DFT results

## PbMg24Zn7Te32 (space group P-43m)
HSEsol results
calculated energy gap including spin-orbit interaction: 1.85 eV
crystallographic density Dx: 4.28 g/cm³
energy relative to the most stable decomposition products: 26 meV atom⁻¹

## ScIn15Te8Se16 (space group Cm)
HSEsol results
calculated energy gap including spin-orbit interaction: 2.06 eV
crystallographic density Dx: 4.94 g/cm³
energy relative to the most stable decomposition products: 32 meV atom⁻¹

## Zn7PbSi8Sb4As12 (space group P1)
r2SCANh results
calculated energy gap including spin-orbit interaction: 0.62 eV
crystallographic density Dx: 5.06 g/cm³
energy relative to the most stable decomposition products: 91 meV atom⁻¹

## Ba7SnTa32O88 (space group P312)
DFT-HSE06 results
calculated energy gap including spin-orbit interaction: 3.30 eV

## Gd12Nb3VO28 (space group C2/m)
DFT-HSE06 results
calculated energy gap including spin-orbit interaction: 3.05 eV

## BaMg8Hg15Cd8S32 (space group I-4)
HSEsol results
calculated energy gap including spin-orbit interaction: 1.70 eV
crystallographic density Dx: 5.56 g/cm³
energy relative to the most stable decomposition products: 40 meV atom⁻¹

## Ba8Sr8Ti15SnO48 (space group Imm2)
r2SCANh results
calculated energy gap including spin-orbit interaction: 3.15 eV
crystallographic density Dx: 5.69 g/cm³
energy relative to the most stable decomposition products: 13 meV atom⁻¹

## ordered Mg0.75Zn0.25Ga2SnN4 (space group I-4m2)
r2SCANh results
calculated energy gap including spin-orbit interaction: 2.18 eV
crystallographic density Dx: 5.83 g/cm³
energy relative to the most stable decomposition products: 41 meV atom⁻¹